Simulation summary

Calculations on the reaction [C4H7O2]* + HfCl4 → Cl* + [C4H7O2]HfCl3* at a full inhibitor layer of butanoic acid (bound by nPrCOOH → C4H7O2* + ½ H2; 6.1 per nm²) on clean Cu(111) surface (surface cell area 1.48 nm²) with r²SCAN+rVV10 yield a Hf–O distance between the reacting atoms in the transition state of 2.07 Å, a Hf–Cl distance between the reacting atoms in the transition state of 3.00 Å and a Cl–Cu distance between the reacting atoms in the transition state of 2.33 Å.
With r²SCAN+rVV10, we obtain for the reaction [C6H5O]* + Hf(NMe2)4 → NMe2* + [C6H5O]Hf(NMe2)3* (Hf(NMe2)4 = tetrakis(dimethylamido)hafnium) at a full inhibitor layer of phenol (bound by phenol → C6H5O* + ½ H2; 2.7 per nm²) on clean W(110) surface (surface cell area 1.48 nm²) (remark: an unconfirmed saddle) a Hf–O distance between the reacting atoms in the transition state of 2.17 Å, a Hf–N distance between the reacting atoms in the transition state of 2.83 Å and a N–W distance between the reacting atoms in the transition state of 2.49 Å.